Computed values

melt-quenched amorphous InGaZnO4 (quench rate 270 K/ps), In atom (bonded to 6 O; 3.56 Å from the defect) at interstitial H (charge -1; as H on metal; nearest metals Zn at 1.7 Å, In at 1.8 Å, Zn at 2.9 Å, Ga at 3.2 Å and In at 3.4 Å); r2SCAN (remark: not checked against measurements; a learned potential made the glass; usually not the lowest form at this charge; includes a lasting rearrangement of the glass; without the cell's charged background, about 0.2 eV higher per unit of positive charge; with the core hole its sign may differ); initial-state In 1s core-level binding energy shift relative to the In average in the defect-free film -0.12 eV; initial-state In 1s core-level binding energy shift relative to the same atom in the defect-free structure -0.24 eV